Simulation summary

We ran r2SCAN+rVV10 on tetragonal Ba₅O₄ (space group I4/m) and found that its shear modulus is 30 GPa and its Young's modulus is 75 GPa.
When rhombohedral Mn₂GaSbO₆ (space group R3) is calculated with r2SCAN+U, the volume is 11.3 Å³ per atom.
We ran r2SCAN meta-GGA on orthorhombic Ti₆PdGaN₂ (space group Amm2) and found that its bulk modulus is 175 GPa.
We ran r2SCAN meta-GGA on the (110) tetragonal CeRh₂Au surface (space group P4/mmm) and found that its surface energy is 1.51 J/m².